Q: What does PET-OMAD-S (machine-learned potential) give for Nb2AuC in R3m?
A: The Hill-averaged shear modulus GH is 65.29 GPa, the Young's modulus (Voigt–Reuss–Hill average) is 175.6 GPa, the elastic modulus C11 is 264.0 GPa, the elastic modulus C12 is 125.7 GPa, the elastic modulus C13 is 156.5 GPa and the elastic modulus C33 is 297.9 GPa.

Q: What does r2SCAN meta-GGA give for AlGaP2 in No. 25?
A: The Hill-averaged shear modulus GH is 55.05 GPa, the Young's modulus (Voigt–Reuss–Hill average) is 137.0 GPa, the Poisson's ratio from the Hill-averaged bulk and shear moduli is 0.244, the Vickers hardness (empirical model) is 8.313 GPa and the polycrystalline longitudinal sound velocity is 7.092 km s⁻¹.

Q: What does PET-OMAD-S (machine-learned potential) give for CaCuZn in No. 74?
A: The Hill-averaged shear modulus GH is 24.18 GPa, the Young's modulus (Voigt–Reuss–Hill average) is 63.73 GPa, the Poisson's ratio from the Hill-averaged bulk and shear moduli is 0.318, the polycrystalline longitudinal sound velocity is 4.157 km s⁻¹, the polycrystalline transverse sound velocity is 2.147 km s⁻¹ and the Debye temperature from elastic constants is 273.9 K.

Q: What does MACE-MPA-0 (machine-learned potential) give for AlBInP3 in No. 156?
A: The Hill-averaged shear modulus GH is 31.45 GPa, the Young's modulus (Voigt–Reuss–Hill average) is 83.98 GPa, the elastic modulus C11 is 121.3 GPa, the elastic modulus C12 is 59.32 GPa, the elastic modulus C13 is 56.77 GPa and the elastic modulus C33 is 187.6 GPa.

Task: estimate the PET-OMat-S (machine-learned potential) result for Li2Ni4As3P in Amm2.
Answer: Hill-averaged shear modulus GH 20.54 GPa, Young's modulus (Voigt–Reuss–Hill average) 57.26 GPa, highest zone-center phonon frequency of the computed cell 370.6 cm⁻¹, enthalpy of mixing ΔH_mix from the I4/mmm end members LiNi2P2 and LiNi2As2 4.241 meV/atom, Poisson's ratio from the Hill-averaged bulk and shear moduli 0.394 and polycrystalline longitudinal sound velocity 4.570 km s⁻¹

Task: estimate the DFT (PBEsol) result for F6SrTe in No. 12.
Answer: Hill-averaged shear modulus GH 13.68 GPa, Young's modulus (Voigt–Reuss–Hill average) 31.29 GPa, Poisson's ratio from the Hill-averaged bulk and shear moduli 0.144, polycrystalline longitudinal sound velocity 3.280 km s⁻¹ and polycrystalline transverse sound velocity 2.116 km s⁻¹

Q: What does PET-OMAD-S (machine-learned potential) give for KSrBiBr6 in P312?
A: The Hill-averaged shear modulus GH is 3.36 GPa, the Young's modulus (Voigt–Reuss–Hill average) is 9.16 GPa, the elastic modulus C11 is 20.38 GPa, the elastic modulus C12 is 13.86 GPa, the elastic modulus C13 is 7.65 GPa and the elastic modulus C33 is 10.61 GPa.

Task: estimate the PET-OMAD-S (machine-learned potential) result for BaRh2Zn in No. 166.
Answer: Hill-averaged shear modulus GH 29.58 GPa, Young's modulus (Voigt–Reuss–Hill average) 78.02 GPa, elastic modulus C11 181.6 GPa, elastic modulus C12 76.62 GPa, elastic modulus C13 15.25 GPa and elastic modulus C33 110.7 GPa